Formula & Space group & Case & Method & Remark & Result \\
\hline
K2NiF4-type Sr$_{2}$HfO$_{4}$ & - & Li$_\text{Sr}$ center & DD-RSH-CAM & further charges may be stable; The perfect crystal gains by a distortion that a defect or a carrier set off in another calculation, so it is probably unstable at 0 K, and these numbers are for the undistorted form & transition level ε(1+/1-) measured from the VBM 2.02 eV; transition level ε(1+/1-) measured down from the CBM 4.69 eV \\
Sr$_{2}$TiO(PO$_{4}$)$_{2}$ & Cc, No. 9 & Cl$_\text{O}$ center, 4a site at (0.0, 0.21, 0.0) & DFT-HSE06 & further charges may be stable & transition level ε(1+/0) measured from the VBM 3.65 eV; transition level ε(1+/0) measured down from the CBM 0.89 eV \\
tetragonal YNbO$_{4}$ & - & Nb$_\text{i}$ center & DD-RSH-CAM & - & transition level ε(1+/0) measured from the VBM 5.06 eV; transition level ε(1+/0) measured down from the CBM 1.57 eV; transition level ε(0/1-) measured from the VBM 5.30 eV; transition level ε(0/1-) measured down from the CBM 1.33 eV \\
Mg2ZnN2 & I4/mmm & Mg vacancy & r²SCAN with HSE06 band edges & - & transition level ε(4+/3+) measured from the VBM 0.25 eV; transition level ε(4+/3+) measured down from the CBM 1.08 eV; transition level ε(3+/2+) measured from the VBM 0.33 eV; transition level ε(3+/2+) measured down from the CBM 1.00 eV; transition level ε(2+/1+) measured from the VBM 0.44 eV; transition level ε(2+/1+) measured down from the CBM 0.89 eV \\